Calculated properties

AlN(10-10), with one NH2 on each top Al and one H on each top N, F atom (bonded to Al of the surface; accepting an H bond from N) of reacted WF6 (split into F5H2NW (with NH2 from the slab, on N) and F (on Al)), coverage 1.08 per nm²
functional: r²SCAN+rVV10
remark: other products may be lower
fluorine–aluminum bond distance to the surface: 1.68 angstrom
acceptor···H separation in the H bond accepted from N–H: 2.12 angstrom
vertical distance above the highest heavy atom of the adsorbate-free surface: -0.2 angstrom